{"formula": "AlB2N3", "sg": "Cm", "case": "+2% biaxial strain in the (001) plane, other dimensions held", "xc": "PBEsol0", "calculated band gap [eV]": 4.6}
{"formula": "Al4P2AsSb", "sg": "Amm2", "case": "+1.5% biaxial strain in the (001) plane", "xc": "LDA", "calculated band gap [eV]": 0.6}
{"formula": "Rb3Ag2AuCl6", "sg": "C2/m, No. 12", "xc": "LDA", "remark": "doubtful: it includes the strain energy of another functional's geometry", "formation energy per atom [eV atom⁻¹]": -1.2}
{"formula": "BaGa2H6", "sg": "R3m, No. 160", "xc": "HSE06+D3(BJ)", "lowest zone-centre optic mode frequency (negative when imaginary) [1/cm]": -312.0}
{"formula": "Al4NAs2Sb", "sg": "I-4, No. 82", "xc": "r2SCAN", "a-axis length [Å]": 5.482, "unit-cell parameter c [Å]": 10.75, "density ρ [g/cm3]": 4.045, "mean nearest-neighbour distance [Å]": 2.172}
{"formula": "RhGe2", "sg": "I4/mcm", "xc": "HSE06", "remark": "without LO-TO splitting", "highest optical phonon frequency at Γ [1/cm]": 288}
{"formula": "BeZn3Te4", "sg": "P-43m", "xc": "PBEsol", "static εr": 11}
{"formula": "Ca2Li2SeTeF2", "sg": "P4mm", "xc": "PBEsol", "single-crystal elastic constant C33 [GPa]": 77.25, "single-crystal elastic constant C44 [GPa]": 29.28, "Poisson's ratio from the Hill-averaged bulk and shear moduli": 0.255, "longitudinal wave velocity of the polycrystalline aggregate [km s⁻¹]": 4.783, "polycrystalline shear wave velocity [km s⁻¹]": 2.742, "Debye temperature derived from elastic moduli [K]": 346.1}
{"formula": "SnSi2C3", "sg": "Imm2", "xc": "RPA@r2SCAN", "formation energy per atom [eV atom⁻¹]": 0.0}
{"formula": "ScRhNiCu", "sg": "F-43m, No. 216", "xc": "PBEsol", "direction-averaged Drude plasma frequency [eV]": 4.086, "ρ0λ averaged over transport directions [10⁻¹⁶ Ω m²]": 12.79, "Poisson's ratio from the Hill-averaged bulk and shear moduli": 0.383}
{"formula": "Na2SnGeBr6", "sg": "R3", "xc": "PBEsol", "a-axis length [Å]": 7.358, "unit-cell parameter c [Å]": 19.64, "density ρ [g/cm3]": 3.877, "mean nearest-neighbour distance [Å]": 2.822}
{"formula": "WN2", "sg": "P-6m2, No. 187", "xc": "r2SCAN", "static εr": 13}
{"formula": "Sn3Pb3S2Se4", "sg": "C2, No. 5", "case": "biaxial ε∥ = +0.5%, (010) plane", "xc": "PET-OMat-S (machine-learned potential)", "remark": "without LO-TO splitting", "highest optical phonon frequency at Γ [1/cm]": 180}
{"formula": "BeCdPb2P4", "sg": "I-4, No. 82", "xc": "r2SCAN", "density ρ [g/cm3]": 5.753, "mean nearest-neighbour distance [Å]": 2.353, "a-axis length [Å]": 5.723, "unit-cell parameter c [Å]": 11.63, "average nearest-neighbor distance at the 4-coordinate Pb site [Å]": 2.628}
{"formula": "LaAu4", "sg": "I4/mmm", "xc": "r2SCAN", "N(E) within ~0.2 eV of EF [states/eV per atom]": 0.319, "direction-averaged Drude plasma frequency [eV]": 5.286, "ħω_p,ab [eV]": 5.553, "c-axis Drude plasma frequency [eV]": 4.708, "ρ0λ averaged over transport directions [10⁻¹⁶ Ω m²]": 15.84, "ab-plane ρ × λ [10⁻¹⁶ Ω m²]": 14.38}
{"formula": "GaAl2NP2", "sg": "Imm2, No. 44", "case": "at 3 GPa", "xc": "vdW-DF2", "mean atomic volume [Å³/atom]": 17}
{"formula": "B1 CdO", "case": "+2.4% biaxial strain in (001), no Poisson relaxation", "xc": "SCAN", "N(E) within ~0.2 eV of EF [states/eV per atom]": 0.102, "strain energy [meV/atom]": 14.10, "mean in-plane normal stress in the tension-positive convention [GPa]": 6.812}
{"formula": "CrAu4", "sg": "I4/m, No. 87", "xc": "PBEsol", "remark": "not the ground state; without LO-TO splitting", "highest optical phonon frequency at Γ [1/cm]": 185}
{"formula": "Ti3Se2S4", "sg": "C2/m, No. 12", "case": "at 1 GPa", "xc": "r2SCAN+D3(BJ)", "lowest zone-centre optic mode frequency (negative when imaginary) [1/cm]": 107.2}
{"formula": "C54-TiSi2", "case": "biaxial ε∥ = -1.2%, (001) plane", "xc": "MS-PBEl", "N(E) within ~0.2 eV of EF [states/eV per atom]": 0.352, "strain energy [meV/atom]": 4.082, "mean in-plane normal stress in the tension-positive convention [GPa]": -4.101}
{"formula": "Cu2CdGeSe2S2", "sg": "P1, No. 1", "xc": "r2SCAN", "largest normal-mode wavenumber at the simulation cell's Brillouin-zone center [1/cm]": 338.9, "formation energy referenced to the I-4 phases of Cu2CdGeSe4 and Cu2CdGeS4 [meV/atom]": 3.232}
{"formula": "Y2GeSi2", "sg": "Immm, No. 71", "xc": "PBEsol", "mean atomic volume [Å³/atom]": 20}
{"formula": "TaV2Ir3Rh3Zn3", "sg": "Imm2, No. 44", "xc": "MACE-MPA-0 (machine-learned potential)", "modulus of rigidity (Hill average) [GPa]": 86.95, "VRH Young's modulus [GPa]": 232.0, "largest normal-mode wavenumber at the simulation cell's Brillouin-zone center [1/cm]": 210.5, "formation energy referenced to the I-4m2 phases of TaIrRhZn and VIrRhZn [meV/atom]": 6.969, "Poisson's ratio from the Hill-averaged bulk and shear moduli": 0.334, "longitudinal wave velocity of the polycrystalline aggregate [km s⁻¹]": 5.124}
{"formula": "InAl2NP2", "sg": "Cm", "xc": "PBEsol", "mean atomic volume [Å³/atom]": 18}